DFT results

Crystal  Symmetry  Functional  Result
BeSnAsP  I212121, #24  r2SCAN  ⟨q_Bader⟩(Be) 1.59 e; ⟨q_Bader⟩(Sn) 0.90 e; ⟨q_Bader⟩(As) -1.16 e; ⟨q_Bader⟩(P) -1.34 e
rhombohedral PbNb2O6  R3m, #160  r2SCAN  ⟨q_Bader⟩(Pb) 1.47 e; ⟨q_Bader⟩(Nb) 2.88 e; ⟨q_Bader⟩(O) -1.20 e
intermetallic HfMo  Imma, #74  r2SCAN  ⟨q_Bader⟩(Hf) 0.99 e; ⟨q_Bader⟩(Mo) -0.99 e
calcium vanadium oxide (CaV2O4)  P1, #1  r²SCAN+U  ⟨q_Bader⟩(Ca) 1.56 e; ⟨q_Bader⟩(V) 1.92 e; ⟨q_Bader⟩(O) -1.35 e
intermetallic CaPd2Al  Pmmn, #59  r2SCAN  ⟨q_Bader⟩(Ca) 1.43 e; ⟨q_Bader⟩(Pd) -1.49 e; ⟨q_Bader⟩(Al) 1.56 e
scandium cobalt telluride (Sc5Co2Te)  I4/mcm, #140  r2SCAN  ⟨q_Bader⟩(Sc) 1.28 e; ⟨q_Bader⟩(Co) -2.29 e; ⟨q_Bader⟩(Te) -1.82 e
CaLa7  Fm-3m  r2SCAN  ⟨q_Bader⟩(Ca) 1.05 e; ⟨q_Bader⟩(La) -0.15 e
C34H28N6O2  P-1, #2  r²SCAN+rVV10  ⟨q_Bader⟩(C) 0.24 e; ⟨q_Bader⟩(H) 0.06 e; ⟨q_Bader⟩(O) -1.16 e; ⟨q_Bader⟩(N) -1.29 e
intermetallic Fe4Pd4Pt  I4/mmm, #139  r2SCAN  ⟨q_Bader⟩(Fe) 0.52 e; ⟨q_Bader⟩(Pd) -0.37 e; ⟨q_Bader⟩(Pt) -0.62 e
AsCl3  P212121, #19  r²SCAN+rVV10  ⟨q_Bader⟩(As) 1.38 e; ⟨q_Bader⟩(Cl) -0.46 e
K5U2O4F9  C2/c, #15  r2SCAN  ⟨q_Bader⟩(K) 0.90 e; ⟨q_Bader⟩(U) 3.18 e; ⟨q_Bader⟩(O) -0.99 e; ⟨q_Bader⟩(F) -0.77 e
BaSr2Ge3O9  P-1, #2  r2SCAN  ⟨q_Bader⟩(Ba) 1.65 e; ⟨q_Bader⟩(Sr) 1.67 e; ⟨q_Bader⟩(Ge) 2.41 e; ⟨q_Bader⟩(O) -1.36 e
NH6AsO4  I-42d, #122  r2SCAN  ⟨q_Bader⟩(N) -1.19 e; ⟨q_Bader⟩(H) 0.56 e; ⟨q_Bader⟩(As) 2.83 e; ⟨q_Bader⟩(O) -1.25 e
CoGe13Si17P  Pm  r2SCAN  ⟨q_Bader⟩(Co) -0.30 e; ⟨q_Bader⟩(Ge) -0.18 e; ⟨q_Bader⟩(Si) 0.21 e; ⟨q_Bader⟩(P) -0.87 e
Rb3Ti3P7S25  P63, #173  r²SCAN+rVV10  ⟨q_Bader⟩(Rb) 0.87 e; ⟨q_Bader⟩(Ti) 1.87 e; ⟨q_Bader⟩(P) 1.67 e; ⟨q_Bader⟩(S) -0.80 e
intermetallic Y3In2Ga2  C2/m, #12  r2SCAN  ⟨q_Bader⟩(Y) 1.56 e; ⟨q_Bader⟩(In) -1.28 e; ⟨q_Bader⟩(Ga) -1.06 e
lanthanum iridium aluminum germanide (La3IrAl3Ge2)  P-62m, #189  r2SCAN  ⟨q_Bader⟩(La) 1.38 e; ⟨q_Bader⟩(Ir) -3.72 e; ⟨q_Bader⟩(Al) 1.00 e; ⟨q_Bader⟩(Ge) -1.72 e
intermetallic IrPd2Pt3  C2/m, #12  r2SCAN  ⟨q_Bader⟩(Ir) 0.11 e; ⟨q_Bader⟩(Pd) 0.08 e; ⟨q_Bader⟩(Pt) -0.09 e
intermetallic CoPdAu  P4/nmm, #129  r2SCAN  ⟨q_Bader⟩(Co) 0.27 e; ⟨q_Bader⟩(Pd) -0.20 e; ⟨q_Bader⟩(Au) -0.07 e
TlMnBr2Cl  P4/mmm, #123  r²SCAN+U+rVV10  ⟨q_Bader⟩(Tl) 0.77 e; ⟨q_Bader⟩(Mn) 1.40 e; ⟨q_Bader⟩(Br) -0.71 e; ⟨q_Bader⟩(Cl) -0.76 e
barium iridium germanide (BaIrGe3)  I4mm, #107  r2SCAN  ⟨q_Bader⟩(Ba) 1.24 e; ⟨q_Bader⟩(Ir) -1.08 e; ⟨q_Bader⟩(Ge) -0.05 e
La4IrAsTe2  P2/m, #10  r²SCAN+rVV10  ⟨q_Bader⟩(La) 1.57 e; ⟨q_Bader⟩(Ir) -1.99 e; ⟨q_Bader⟩(As) -1.72 e; ⟨q_Bader⟩(Te) -1.29 e
yttrium magnesium carbide (Y4Mg2C)  Cmmm, #65  r2SCAN  ⟨q_Bader⟩(Y) 1.23 e; ⟨q_Bader⟩(Mg) -1.22 e; ⟨q_Bader⟩(C) -2.49 e
Rb2HfSb2O6  C2/m, #12  r²SCAN+rVV10  ⟨q_Bader⟩(Rb) 0.83 e; ⟨q_Bader⟩(Hf) 2.77 e; ⟨q_Bader⟩(Sb) 1.81 e; ⟨q_Bader⟩(O) -1.34 e